{"compound": "AgCu₂AuSn₂(010) slab", "space_group": "Cmcm", "system": "12.6 Å thick", "method": "hybrid DFT (HSE06)", "computed band gap [eV]": 0.00}
{"compound": "CaBiS₂Cl", "space_group": "C2/m", "system": "substitutional antimony impurity at the bismuth site (SbBi), substitution level 1/6", "method": "hybrid DFT (HSE06)", "computed largest spacing between adjacent energy levels near the Fermi level [eV]": 2.795, "computed energy gap between occupied and unoccupied states [eV]": 2.795}
{"compound": "Rh₃In₄(10-11) slab", "space_group": "R-3m", "system": "11.5 Å thick", "method": "PET-OMat-S (machine-learned potential)", "surface energy σ [J/m2]": 1.12}
{"compound": "Rb2Li2STe", "space_group": "P4mm", "method": "DFT (PBEsol)", "unit-cell edge length a [Å]": 4.624, "c-axis lattice parameter [Å]": 7.608, "ρ_calc [g cm⁻³]": 3.516, "average distance from each atom to its closest neighbor [Å]": 2.912, "mean bond length at the S site for 4-fold coordination [Å]": 2.627}
{"compound": "Cu₅Si₂S₇", "space_group": "P1", "system": "substitutional arsenic impurity at the silicon site (AsSi), substitution level 1/4", "method": "r2SCAN+SOC", "remark": "doubtful: it includes the strain energy of another functional's geometry", "substitution energy E_sub [eV]": 2.06}
{"compound": "MgAl₂B₆", "system": "film, in (10-10) orientation,, thickness ≈ 14 Å, indexed as {11-20} in the underlying hexagonal cell", "method": "SG4", "remark": "doubtful", "work function Φ [eV]": 5.02}
{"compound": "CaLa₂Pd₃", "space_group": "P4/mmm", "system": "substitutional yttrium impurity at the lanthanum site (YLa), substitution level 1/8", "method": "HISS", "DOS within ~0.4 eV of EF [states/eV per atom]": 0.486}
{"compound": "LaGaAl₃", "space_group": "I4mm", "system": "neutral lanthanum on the aluminum site (LaAl) (4-fold site), 45-atom host supercell", "method": "hybrid DFT (HSE06)", "DOS within ~0.4 eV of EF [states/eV per atom]": 0.392}
{"compound": "Mg₂CdSe₂Te", "space_group": "Cm", "system": "substitutional mercury impurity at the cadmium site (HgCd), substitution level 1/6", "method": "DFT-LDA", "remark": "doubtful: it includes the strain energy of another functional's geometry", "substitution energy E_sub [eV]": 0.58}
{"compound": "Al4TeS5", "space_group": "Imm2", "method": "evGW0@r2SCAN", "computed band gap [eV]": 4.47}
{"compound": "Heusler HfNi₂Sn", "system": "substitutional titanium impurity at the hafnium site (TiHf), substitution level 1/8", "method": "DFT (r2SCAN)", "substitution energy E_sub [eV]": 0.23}
{"compound": "BaPbHfZrO₆", "space_group": "Cm", "method": "AM05", "remark": "doubtful: it includes the strain energy of another functional's geometry", "mixing energy relative to BaPbHf₂O₆ and BaPbZr₂O₆ in the Imm2 structure [meV/atom]": 0.112}
{"compound": "InSeF", "space_group": "C2/m", "system": "2D form, layer count 1", "method": "BEEF-vdW", "VBM depth below vacuum [eV]": 6.39}
{"compound": "RuPt7Al8", "space_group": "Pm-3m", "method": "LAK", "remark": "doubtful", "589 nm reflectivity [%]": 49.49, "589 nm refractive index": 1.732, "extinction coefficient k at 589 nm": 2.501}
{"compound": "Y₃AgZn₂", "space_group": "P4/mmm", "method": "PET-OMAD-S (machine-learned potential)", "volume [Å3/atom]": 22.2}
{"compound": "ScHf₂Co₄Si₄", "space_group": "C2/m", "system": "neutral hafnium-site vacancy (VHf), 33-atom simulation cell, with respect to the elemental phases", "method": "DFT (r2SCAN)", "defect formation enthalpy ΔHf [eV]": 4.60}
{"compound": "SrPdAs(11-20) slab", "space_group": "P6₃/mmc", "system": "6.4 Å thick", "method": "HISS", "remark": "doubtful: it includes the strain energy of another functional's geometry", "surface energy σ [J/m2]": 1.03}
{"compound": "Au₂In₃", "space_group": "P-3m1", "system": "substitutional silver impurity at the gold site (AgAu), doped with 8.33% silver", "method": "r2SCAN+SOC", "remark": "doubtful", "DOS within ~0.4 eV of EF [states/eV per atom]": 0.370}
{"compound": "Ca2OS", "space_group": "Pmmn", "method": "MACE-MPA-0 (machine-learned potential)", "formation energy per atom [eV per atom]": -2.54}
{"compound": "BaPdAg₂Ga₄", "space_group": "R-3m", "method": "hybrid DFT (HSE06)", "remark": "doubtful: it includes the strain energy of another functional's geometry", "formation energy per atom [eV per atom]": -0.35}
{"compound": "ScAgSn(10-10) slab", "space_group": "P6₃mc", "system": "3.9 Å thick", "method": "DFT (r2SCAN)", "DOS within ~0.2 eV of EF [states/eV per atom]": 1.012}
{"compound": "Ca₂AgZn₃Sn₄", "space_group": "C222", "system": "substitutional bismuth impurity at the tin site (BiSn) (site 3 of 3), substitution level 1/12", "method": "DFT-LDA", "remark": "doubtful: it includes the strain energy of another functional's geometry", "substitution energy E_sub [eV]": 0.21}
{"compound": "Ca₆PdBi₂", "system": "film, in (10-10) orientation,, thickness ≈ 7 Å, indices referred to the ordered cell, Y substituted for the outermost Ca", "method": "hybrid DFT (HSE06)", "computed band gap [eV]": 0.00}
{"compound": "In₂AlAs₃", "space_group": "C2", "method": "HSE12", "computed band gap [eV]": 1.37}